Computed values

Calculations on Na3PS3 (R3m) with PBEsol yield a lowest optical phonon at the zone centre (negative if imaginary) of 72.35 cm⁻¹.

Calculations on nickel tungstate (NiWO4) (P2/c) (ε_biax = +1.5% in the (010) plane) with PBEsol (remark: not the ground state) yield a lowest optical phonon at the zone centre (negative if imaginary) of 94.32 cm⁻¹.

With r²SCAN, we obtain for orthorhombic perovskite yttrium indium oxide a lowest optical phonon at the zone centre (negative if imaginary) of 46.13 cm⁻¹, a mean electronic relative permittivity of 4.222 and a long-wavelength refractive index (mean over directions) of 2.055.

Calculations on CB4Cl6O (R3m) (at 1.5 GPa) with PET-OMat-S+D3(BJ) (machine-learned potential) yield a lowest optical phonon at the zone centre (negative if imaginary) of 11.63 cm⁻¹.

With MEAM (force field), we obtain for CoCu5 (P4/mmm) (+2.25% uniaxial deformation along [001]) a lowest optical phonon at the zone centre (negative if imaginary) of 76.65 cm⁻¹.

With SG4, we obtain for Nb7Au (P4/mmm) a lowest optical phonon at the zone centre (negative if imaginary) of 100.4 cm⁻¹.

Calculations on Cu2HgZrSe2Te2 (Fmm2) (ε_biax = +1% in the (100) plane) with r²SCAN yield a lowest optical phonon at the zone centre (negative if imaginary) of 25.41 cm⁻¹.

With Stillinger-Weber (force field), we obtain for Hg6ZnS2Se5 (R3m) a lowest optical phonon at the zone centre (negative if imaginary) of 19.61 cm⁻¹.

Calculations on Zr2N2O (I4/mmm) with HSE06 yield a lowest optical phonon at the zone centre (negative if imaginary) of 176.2 cm⁻¹.

Calculations on AgCuCdSiTe4 (I-4) (ε_biax = +2% in the (110) plane) with SevenNet-l3i5 (machine-learned potential) yield a lowest optical phonon at the zone centre (negative if imaginary) of 35.13 cm⁻¹.

Calculations on WIr3 (Pm-3m) with PBEsol yield a lowest optical phonon at the zone centre (negative if imaginary) of 111.6 cm⁻¹.

With r2SCAN+D4, we obtain for BaAl2Se4 (Ama2) a lowest optical phonon at the zone centre (negative if imaginary) of -40.87 cm⁻¹, a mean electronic relative permittivity of 4.806 and a long-wavelength refractive index (mean over directions) of 2.192.

Calculations on hafnium(IV) nitride (Hf3N4) (C2/m) with r²SCAN yield a lowest optical phonon at the zone centre (negative if imaginary) of 84.29 cm⁻¹, a mean electronic relative permittivity of 8.543 and a long-wavelength refractive index (mean over directions) of 2.923.

With PET-OMAD-S (machine-learned potential), we obtain for TaZn2 (I4/mmm) a lowest optical phonon at the zone centre (negative if imaginary) of 133.6 cm⁻¹.

With PBEsol, we obtain for gamma′-trinickel aluminide (Pm-3m) ([001] axis strained by +2%, remaining dimensions unchanged) a lowest optical phonon at the zone centre (negative if imaginary) of 203.9 cm⁻¹.

Calculations on ZrV2CN2 (Imm2) with PBEsol yield a lowest optical phonon at the zone centre (negative if imaginary) of 144.5 cm⁻¹.

With r²SCAN, we obtain for SrHfF6 (Fm-3m) a lowest optical phonon at the zone centre (negative if imaginary) of 20.80 cm⁻¹, a mean electronic relative permittivity of 1.819, a long-wavelength refractive index (mean over directions) of 1.349 and a birefringence (extraordinary less ordinary index) of 0.000.

With HSE06, we obtain for Y4Pd3PtBi4 (P-43m) a lowest optical phonon at the zone centre (negative if imaginary) of 77.92 cm⁻¹.

With r²SCAN, we obtain for ThSi2-type yttrium disilicide (+1.5% uniaxial deformation along [100]) a lowest optical phonon at the zone centre (negative if imaginary) of 105.5 cm⁻¹.

Calculations on K2SeCl4 (I4/mmm) with vdW-DF2 yield a lowest optical phonon at the zone centre (negative if imaginary) of 54.59 cm⁻¹.

Calculations on BaNi2Si2 (C2/m) with PBEsol yield a lowest optical phonon at the zone centre (negative if imaginary) of 44.45 cm⁻¹, an electron-phonon coupling constant λ of 0.246 and an electrons' mean free path at 300 K of 8.637 nm.

Calculations on InGaB2As3Sb (Cm) with PBEsol yield a lowest optical phonon at the zone centre (negative if imaginary) of 28.50 cm⁻¹.

Calculations on Gd2BiO2 (I4/mmm) ((001) in-plane biaxial strain of +2%, no out-of-plane cell relaxation) with PBEsol yield a lowest optical phonon at the zone centre (negative if imaginary) of 49.77 cm⁻¹.

Calculations on Ba4N2HBr (R-3m) ((0001) in-plane biaxial strain of +1.5%, no out-of-plane cell relaxation) with r²SCAN yield a lowest optical phonon at the zone centre (negative if imaginary) of 23.75 cm⁻¹, a mean electronic relative permittivity of 5.333 and a long-wavelength refractive index (mean over directions) of 2.309.

Calculations on Si7C (Amm2) with PBEsol yield a lowest optical phonon at the zone centre (negative if imaginary) of 82.78 cm⁻¹.

With PBEsol, we obtain for BaAg2As2 (I4/mmm) (cell parameters taken from BaAg2Si2) a lowest optical phonon at the zone centre (negative if imaginary) of -66.95 cm⁻¹.

With PBEsol, we obtain for NbCoPb (F-43m) (on the lattice of NbIrPb) a lowest optical phonon at the zone centre (negative if imaginary) of 138.3 cm⁻¹.

With HSE06, we obtain for fergusonite yttrium tantalate (C2/c) (+1% uniaxial deformation along [100]) a lowest optical phonon at the zone centre (negative if imaginary) of 111.8 cm⁻¹.

With MACE-MPA-0 (machine-learned potential), we obtain for L10 VIr (P4/mmm) (+5.4% shear strain between [110] and [001]) a lowest optical phonon at the zone centre (negative if imaginary) of 100.5 cm⁻¹.

With PBEsol, we obtain for Ca3PdAs4 (Immm) a lowest optical phonon at the zone centre (negative if imaginary) of 50.99 cm⁻¹.

With PET-MAD-S 1.6 (machine-learned potential), we obtain for CdSe (Fm-3m) (+2.4% biaxial strain in the (110) plane, other dimensions held) a lowest optical phonon at the zone centre (negative if imaginary) of 59.85 cm⁻¹.

Calculations on ZrCu5Ga (P4/mmm) with PBEsol yield a lowest optical phonon at the zone centre (negative if imaginary) of -53.29 cm⁻¹.